At the GGA-PBEsol level, a single Ru adatom on the Ta(110) surface whose outermost layer is one-quarter Bi (remark: not checked against measurements; the adatom is metastable, as it's lower once it enters or rearranges the surface; it may sink or react before it hops; probably depends on the cell's size; the added element's arrangement is assumed) shows a barrier for exchange with a surface atom of 0.499 eV.
At the B2GP-PLYP-D3(BJ)//ωB97X-D3(BJ) level, the gas-phase dissociative ionization e⁻ + Hf(NHMe)(NMe2)3 → Hf(NHMe)(NMe2)2⁺ + NMe2 + 2 e⁻ (remark: not checked against measurements) shows a thermochemical threshold energy at 0 K of 9.41 eV.